DFT results

- Ga₃In₃P₂As₄ (P1), As-site S (S_As) (site 3 of 4), sublattice concentration 1/8: r2SCAN (remark: doubtful) substitution energy -0.06 eV
- LaNiBi (P63/mmc), Sb substituting for Bi, 1 in 12: HSE06 (remark: doubtful: it includes the strain energy of another functional's geometry) substitution energy -0.77 eV
- Ga₂CuRh₄Y (P4/mmm), Ga-site Sn (Sn_Ga) (14-fold site), sublattice concentration 1/8: MACE-MPA-0 (machine-learned potential) substitution energy 0.00 eV
- Hf₃Ge₂ (P4/mbm), Hf-site Ni (Ni_Hf) (4-fold site), sublattice concentration 1/18: r2SCAN substitution energy 1.76 eV
- IrTi₃O (Cmcm), Ir-site Ru (Ru_Ir), sublattice concentration 1/6: PBEsol substitution energy 0.71 eV
- GaIn₂Se₃ (C2/m), In-site Cd (Cd_In) (next to 1 In and 3 Se), sublattice concentration 1/12: SevenNet-0+D3(BJ) (machine-learned potential) (remark: doubtful: it relaxed to a cell whose proportions differ from the given one's by over 8%) substitution energy 0.43 eV
- AlGa₂B₂As₅ (R3m), Ga-site Sn (Sn_Ga) (site 2 of 2), sublattice concentration 1/6: PBEsol substitution energy 1.56 eV
- yttrium pentaphosphide (YP₅) (P2₁/m), Y-site Sr (Sr_Y), sublattice concentration 1/6: N12 substitution energy 1.31 eV
- ZnAu₂Sc₂Mg₃ (P-4m2), Zn-site Ni (Ni_Zn), sublattice concentration 1/4: HSE06 substitution energy 0.17 eV
- Ta₂Hf₃S₃Se₇ (P3m1), S-site F (F_S) (site 2 of 3), sublattice concentration 1/9: r2SCAN+D3(BJ) substitution energy -1.53 eV
- Zr₂HfPb₃O₉ (P3m1), Pb-site Bi (Bi_Pb) (site 3 of 3), sublattice concentration 1/9: WC (remark: doubtful: it includes the strain energy of another functional's geometry) substitution energy 2.03 eV
- Al₅Ni₂CoRu₂ (P4/mmm), Ru-site Mo (Mo_Ru), sublattice concentration 1/8: r2SCAN substitution energy 1.95 eV